When HCOOH on the clean bixbyite Y2O3(111) surface (molecularly adsorbed at 0.52 per nm²) is calculated with r2SCAN+rVV10 (remark: at best metastable, as a reacted form is lower in r2SCAN+rVV10), the shortest bond from adsorbate O to surface Y is 2.27 angstrom, the shortest bond from adsorbate C to surface O is 1.42 angstrom, the largest change in carbon-oxygen bond length on adsorption is 0.192 angstrom, the largest change in oxygen-hydrogen bond length on adsorption is -0.008 angstrom and the largest change in carbon-hydrogen bond length on adsorption is 0.002 angstrom.